Simulation summary

Within r2SCAN and r2SCAN+rVV10, PtSnSe4 in P2/m is found to have a largest ωLO among the polar modes of 235 cm^-1.
Within r²SCAN, BaLa₂O₄ in Fd3̄m is found to have a largest ωLO among the polar modes of 492 cm^-1.
alpha-Hg₂MoO₄ was studied in r2SCAN and r2SCAN+rVV10, where its largest ωLO among the polar modes equals 900 cm^-1.
As2S5 in C2/c was studied in r2SCAN and r2SCAN+rVV10, where its largest ωLO among the polar modes equals 539 cm^-1.
Within r2SCAN+U and HSE06, Ni₃Ti₃Te₂O₁₆ in Cm is found to have a largest ωLO among the polar modes of 788 cm^-1.
Within r2SCAN and r2SCAN+rVV10, CaHPO₃·H₂O in P2₁/c is found to have a largest ωLO among the polar modes of 3494 cm^-1.
Y2MgRhO6 in P21/c was studied in PBEsol+U, where its largest ωLO among the polar modes equals 663 cm^-1.
BiTiRuO₆ in P312 was studied in r2SCAN and HSE06, where its largest ωLO among the polar modes equals 716 cm^-1.